DFT results

Compound; Symmetry; Method; Electron effective mass [mₑ]
BeCd2ZnSe4; Pm; PBEsol; 0.10
ScAlN2; P2/m; PBEsol; 0.30